With HSE06 (partly with r2SCAN force constants) + T-matrix and Boltzmann transport, we obtain for a P dopant on an O site in indium gallium zinc oxide (space group R3m) (1 × 10²⁰ cm⁻³ defects in charge state +1, phosphorus relaxed away from the oxygen site surrounded by 3 Ga and 1 Zn, ordered structural model, phonon scattering by carriers ignored) (remark: the same calculation in r2SCAN missed its lab check on dopants that give free carriers; the defect's scattering is probably a little low; the real, disordered material conducts heat much less well) an avg. phonon-defect scattering rate (ΔIFC only, f = 0.5 THz) of 0.062 ns⁻¹ and an avg. phonon-defect scattering rate (ΔIFC only, f = 1 THz) of 1.2 ns⁻¹. Calculations on interstitial Cu in monoclinic HfO2 (space group P21/c) (charge +1, no free-carrier scattering, 1e20 defects/cm³) with HSE06 (partly with r2SCAN force constants) + T-matrix and Boltzmann transport (remark: the same calculation in r2SCAN missed its lab check on dopants that give free carriers; the defect's scattering is probably a little low; the host's anharmonic force constants fit less well than usual; rough, as an atom is too loosely held to be harmonic) yield an avg. phonon-defect scattering rate (ΔIFC only, f = 1.5 THz) of 1.8 ns⁻¹, an avg. phonon-defect scattering rate (ΔIFC only, f = 2 THz) of 16 ns⁻¹, an avg. phonon-defect scattering rate (ΔIFC only, f = 3 THz) of 47 ns⁻¹, an avg. phonon-defect scattering rate (ΔIFC only, f = 4 THz) of 42 ns⁻¹, an avg. phonon-defect scattering rate (ΔIFC only, f = 6 THz) of 70 ns⁻¹ and an avg. phonon-defect scattering rate (ΔIFC only, f = 8 THz) of 60 ns⁻¹.